At the optPBE-vdW level, B20 CoGe (P213) (+1.5% biaxial strain in the (111) plane) shows an E(ε) − E(0) of 4.466 meV per atom and an average of the two in-plane principal stresses (tension taken as positive) of 3.769 GPa.
According to PBEsol, BaLa2Nb2O9 (I4/mmm) (-0.5% uniaxial strain along [100]) has an E(ε) − E(0) of 0.314 meV per atom and an axial stress under uniaxial loading (tensile positive) of -1.347 GPa.
According to PBEsol, ordered In2Al0.5Ga2.5As4Bi (C2) (+0.75% shear strain between [010] and [100]) has an E(ε) − E(0) of 0.171 meV per atom and a shearing stress (τ) of 0.280 GPa.
According to PBEsol, A-type La2O3 (+3.6% shear strain between [11-20] and [1-100]) has an E(ε) − E(0) of 2.777 meV per atom and a shearing stress (τ) of 1.550 GPa.
At the r²SCAN level, Ca2H3Br (P-3m1) (+1.6% uniaxial strain along [0001]) shows an E(ε) − E(0) of 0.870 meV per atom and an axial stress under uniaxial loading (tensile positive) of 1.313 GPa.
According to PET-MAD-S 1.6 (machine-learned potential), Al3Sb2As (Cmcm) (+2.4% uniaxial strain along [001], other dimensions held) has an E(ε) − E(0) of 3.821 meV per atom and an axial stress under uniaxial loading (tensile positive) of 2.327 GPa.
At the rSCAN level, rock salt PbTe (Fm-3m) (+2.4% shear strain between [110] and [001]) shows an E(ε) − E(0) of 0.977 meV per atom and a shearing stress (τ) of 0.375 GPa.
According to r²SCAN, BaF2 (P4/nmm) (-0.5% uniaxial strain along [110]) has an E(ε) − E(0) of 0.063 meV per atom and an axial stress under uniaxial loading (tensile positive) of -0.222 GPa.
At the r²SCAN+D3(BJ) level, ordered WSTe0.75Se0.25 (Cm) (-2.4% uniaxial strain along [010], other dimensions held) shows an E(ε) − E(0) of 8.405 meV per atom and an axial stress under uniaxial loading (tensile positive) of -5.455 GPa.
At the optPBE-vdW level, Sn2PtS6 (C2/m) (-1.5% biaxial strain in the (001) plane, other dimensions held) shows an E(ε) − E(0) of 3.568 meV per atom and an average of the two in-plane principal stresses (tension taken as positive) of -1.590 GPa.
According to r²SCAN, ordered Zr0.5Ti2.5S4 (Cmmm) (-1.5% uniaxial strain along [001]) (remark: doubtful) has an E(ε) − E(0) of 2.122 meV per atom.
At the PET-MAD-S 1.6+D3(BJ) (machine-learned potential) level, rhombohedral S (-2.25% biaxial strain in the (11-20) plane) shows an E(ε) − E(0) of 1.569 meV per atom and an average of the two in-plane principal stresses (tension taken as positive) of -0.529 GPa.
According to MACE-MPA-0 (machine-learned potential), tetragonal SrSnO3 (-2.4% uniaxial strain along [110]) has an E(ε) − E(0) of 5.182 meV per atom and an axial stress under uniaxial loading (tensile positive) of -5.137 GPa.
At the BEEF-vdW level, ordered Sn0.5Si3.5Ge3C (R3m) (-0.8% biaxial strain in the (0001) plane) shows an E(ε) − E(0) of 1.572 meV per atom and an average of the two in-plane principal stresses (tension taken as positive) of -1.575 GPa.
According to PET-OMat-S (machine-learned potential), CaCoNiGe2 (I-4m2) (-3% biaxial strain in the (001) plane) has an E(ε) − E(0) of 8.763 meV per atom and an average of the two in-plane principal stresses (tension taken as positive) of -3.039 GPa.
According to rVV10, C7H5P (Pc) (+1% uniaxial strain along [010], other dimensions held) has an E(ε) − E(0) of 0.053 meV per atom and an axial stress under uniaxial loading (tensile positive) of 0.096 GPa.
According to rev-vdW-DF2, ordered SbScSe1.5Te1.5 (R3m) (-0.5% biaxial strain in the (0001) plane) has an E(ε) − E(0) of 0.443 meV per atom and an average of the two in-plane principal stresses (tension taken as positive) of -0.457 GPa.
According to PET-MAD-S 1.6 (machine-learned potential), Ag5Si (Amm2) (+3% uniaxial strain along [100], other dimensions held) has an E(ε) − E(0) of 6.298 meV per atom and an axial stress under uniaxial loading (tensile positive) of 3.705 GPa.
According to PBEsol, KAgO2 (Pmmm) (-3% biaxial strain in the (001) plane) has an E(ε) − E(0) of 12.28 meV per atom and an average of the two in-plane principal stresses (tension taken as positive) of -4.141 GPa.
At the PET-MAD-S 1.6 (machine-learned potential) level, Mg2SnCdSe4 (C2/m) (-1.5% biaxial strain in the (010) plane) shows an E(ε) − E(0) of 3.864 meV per atom and an average of the two in-plane principal stresses (tension taken as positive) of -1.817 GPa.
At the PET-OMat-S (machine-learned potential) level, TiV2Ta3Ge3 (Amm2) (+6.75% shear strain between [001] and [100]) shows an E(ε) − E(0) of 23.94 meV per atom and a shearing stress (τ) of 7.285 GPa.
At the SevenNet-0 (machine-learned potential) level, Ga3Al2P4Sb (R3m) (-1.5% biaxial strain in the (11-20) plane) shows an E(ε) − E(0) of 3.593 meV per atom and an average of the two in-plane principal stresses (tension taken as positive) of -1.734 GPa.
At the PET-OMat-S (machine-learned potential) level, Mg2Hf2SbAs (Cmcm) (+1% biaxial strain in the (001) plane, other dimensions held) shows an E(ε) − E(0) of 2.361 meV per atom and an average of the two in-plane principal stresses (tension taken as positive) of 1.680 GPa.
According to PBEsol, Ba2BiBr (R-3m) (-3% biaxial strain in the (0001) plane, other dimensions held) (remark: doubtful: two programs disagree under PBEsol) has an E(ε) − E(0) of 15.24 meV per atom.